DFT results

When F6 H4 K1 Y3 [No. 225] is calculated with hybrid DFT (HSE06), the calculated least direct gap is 4.40 eV and the density is 3.75 g/cm³.
When As1 In1 O4 [No. 63] is calculated with hybrid DFT (HSE06), the calculated least direct gap is 3.67 eV and the calculated band gap with spin-orbit coupling is 3.49 eV.